Zn$_{4}$OF$_{6}$ (P4$_{2}$/nmc) / DFT-r2SCAN / formation energy: -2.38 eV per atom
Ca2PbO4 (Pbam) / r2SCAN+rVV10 / formation energy: -2.43 eV per atom